Computed values

r2SCAN gives GaF3 (Cmcm, #63) an electron mass parallel to the a-axis of 0.50 m0, an electron effective mass along c of 0.52 m0 and an effective mass of electrons along the crystallographic b axis of 0.53 m0.

r²SCAN+rVV10 predicts that YBr2F (Immm, #71) has an electron mass parallel to the a-axis of 0.38 m0, an electron effective mass along c of 1.1 m0 and an effective mass of electrons along the crystallographic b axis of 3.1 m0.